Simulation summary

The (101) surface of BaAgSeF (P4/nmm) (ending in Ba over AgF) was studied in r2SCAN meta-GGA, where its Δz of surface Ba (positive away from the slab center) equals -0.22 Å.